DFT results

According to r²SCAN on r²SCAN+rVV10 geometries, a free-standing (101) film of 8 cation layers cut from polar orthorhombic (Pca21) Hf0.5Zr0.5O2 (polar axis c, Hf and Zr in alternate planes, with 3 HCl taken up on each face per 37 Å² cell) (remark: not checked against measurements; includes the effect of the field from its faces' net charge; it may have no barrier to the lower form; only metastable) has a surface excess energy per unit area relative to the parent crystal and gaseous HCl at 0 K, averaged over both sides of 0.084 J/m^2 and a relative energy (references: bulk monoclinic P21/c and free HCl, 0 K) of 78.6 meV per cation.